Calculated properties

formula; case; method; remark; mixing energy relative to isostructural PbSnS2 and PbSnSe2 sheets [meV atom⁻¹]
ordered PbSnSe0.5S1.5; 2D sheet; PET-MAD-S 1.6 (machine-learned potential); doubtful: the cell and its end members may not have kept one structure; 15.82